{"compound": "Rh2PdZn3", "space_group": "P4/mmm", "system": "+1% biaxial strain in the (100) plane", "method": "HSE12s", "calculated band gap [eV]": 0.00}
{"compound": "Au6SnSb", "space_group": "Fm-3m, cubic", "method": "DFT-HSE06", "calculated band gap [eV]": 0.00}